Calculated properties

Q: What does transition-state theory on ωB97M-V//r²SCAN+rVV10 give for H2 adsorbed on a-HfO₂ (6.7 OH/nm²) bearing O-Co(C₅H₅)* formed by O-H* + Cp2Co → O-Co(C₅H₅)* + CpH (in-plane cell area 1.19 nm²) (remark: not checked against measurements; one patch of a glass that a learned potential made; the precursor's own reaction is doubtful; the reference surface relaxed to a lower form)?
A: The log10 of the rate constant for non-dissociative desorption in s⁻¹ at 150 °C is 12.6, the log10 of the rate constant for non-dissociative desorption in s⁻¹ at 250 °C is 12.6, the log10 of the rate constant for non-dissociative desorption in s⁻¹ at 350 °C is 12.6 and the log10 of the rate constant for non-dissociative desorption in s⁻¹ at 450 °C is 12.5.